formula, symmetry, method, ΔH_f [eV atom⁻¹]
hexagonal HfCrP, P-62m, r2SCAN, -0.9
NbPd2, I4/mmm, r2SCAN, -0.4
monoclinic Sr2Pd3Ge2, C2/m, r2SCAN, -0.7
Y3Ni7Cu2, R-3m, r2SCAN, -0.3
orthorhombic Ag5SbS4, Immm, r2SCAN, -0.1
o-Fe7C3, Pnma, r2SCAN, 0.2
cubic Sc2RuCu, Fm-3m, r2SCAN, -0.5
PdUSe4, P2/m, r2SCAN+rVV10, -0.8